Simulation summary

According to DFT-r2SCAN, Sn9MgLa2 (P4/mmm) has an ε″ (interband, 0.5 eV) of 171, an ε″ (interband, 0.75 eV) of 112, an ε″ (interband, 1 eV) of 73, an ε″ (interband, 1.25 eV) of 49, an ε″ (interband, 1.5 eV) of 34 and an ε″ (interband, 2 eV) of 21.
At the DFT-r2SCAN level, Au6CuCa3Ge4 (Imm2) shows an ε″ (interband, 0.5 eV) of 46, an ε″ (interband, 0.75 eV) of 41, an ε″ (interband, 1 eV) of 28, an ε″ (interband, 1.25 eV) of 27, an ε″ (interband, 1.5 eV) of 24 and an ε″ (interband, 2 eV) of 19.
According to DFT-r2SCAN, Sc2FeAgC (P4/mmm) has an ε″ (interband, 3 eV) of 8.8 and an ε″ (interband, 5 eV) of 6.4.
At the DFT-r2SCAN level, Pd6Sr2Ge (P-3m1) shows an ε″ (interband, 3 eV) of 12 and an ε″ (interband, 5 eV) of 5.5.
According to DFT-r2SCAN, GaInSr (Imm2) has an ε″ (interband, 3 eV) of 17 and an ε″ (interband, 5 eV) of 3.9.
At the DFT-r2SCAN level, AgPd5As (P4/mmm) shows an ε″ (interband, 0.5 eV) of 42, an ε″ (interband, 0.75 eV) of 37, an ε″ (interband, 1 eV) of 39, an ε″ (interband, 1.25 eV) of 33, an ε″ (interband, 1.5 eV) of 23 and an ε″ (interband, 2 eV) of 16.
At the DFT-r2SCAN level, cubic Laves phase Ir2Sr shows an ε″ (interband, 3 eV) of 11 and an ε″ (interband, 5 eV) of 7.1.
At the DFT-r2SCAN level, ordered YGe0.25Si0.75 (Pmm2) shows an ε″ (interband, 3 eV) of 15 and an ε″ (interband, 5 eV) of 8.7.
According to DFT-r2SCAN, PuGe3 (Pm-3m) has an ε″ (interband, 0.5 eV) of 68, an ε″ (interband, 0.75 eV) of 57, an ε″ (interband, 1 eV) of 68, an ε″ (interband, 1.25 eV) of 60, an ε″ (interband, 1.5 eV) of 52 and an ε″ (interband, 2 eV) of 39.
At the DFT-r2SCAN level, Ti3CBi (Cmcm) shows an ε″ (interband, 3 eV) of 15 and an ε″ (interband, 5 eV) of 12.
According to DFT-r2SCAN, Cu2Au7 (P-62m) has an ε″ (interband, 3 eV) of 7.6 and an ε″ (interband, 5 eV) of 4.7.
According to DFT-r2SCAN, GaPt4Nb9 (I4/mcm) has an ε″ (interband, 0.5 eV) of 117, an ε″ (interband, 0.75 eV) of 87, an ε″ (interband, 1 eV) of 61, an ε″ (interband, 1.25 eV) of 44, an ε″ (interband, 1.5 eV) of 37 and an ε″ (interband, 2 eV) of 31.
At the DFT-r2SCAN level, In2PtPd8 (C2/m) shows an ε″ (interband, 3 eV) of 10 and an ε″ (interband, 5 eV) of 5.4.
At the DFT-r2SCAN level, Hf5P6 (C2/m) shows an ε″ (interband, 3 eV) of 12 and an ε″ (interband, 5 eV) of 10.
At the DFT-r2SCAN level, BaSrMgNbO6 (F-43m) shows an ε″ (interband, 0.5 eV) of 7.7, an ε″ (interband, 0.75 eV) of 3.5, an ε″ (interband, 1 eV) of 1.1, an ε″ (interband, 1.25 eV) of 0.63, an ε″ (interband, 1.5 eV) of 0.42 and an ε″ (interband, 2 eV) of 0.08.
According to DFT-r2SCAN, ScCr2B6 (P6/mmm) has an ε″ (interband, 3 eV) of 11 and an ε″ (interband, 5 eV) of 9.9.